Computed values

[PET-OMAD-S (machine-learned potential)] SrCaLa4C2Sn2 (I4/mmm) (remark: doubtful: the cell and its end members may not have kept one structure): ΔE_mix vs. P4/mmm CaLa2CSn and P4/mmm SrLa2CSn = 0.584 meV atom⁻¹